Computed values

## monoclinic HfO2, substitutional Si impurity at the Hf site next to a substitutional C impurity at the O site, charge +1, spin 1/2, on the O site with 4 Hf at a mean 2.20 Å, about C1 symmetry, nucleus: Hf with 7 O at 2.01 to 2.37 Å, 3.37 Å from the atom with the most spin
hybrid DFT (HSE06) results
remark: this charge is never the stable one; the isotropic part lacks core polarization
¹⁷⁷Hf A-tensor eigenvalue of smallest magnitude: 8.62 MHz
¹⁷⁷Hf principal hyperfine coupling constant (middle by magnitude): 8.68 MHz
¹⁷⁷Hf principal hyperfine coupling constant (largest in magnitude): 13.2 MHz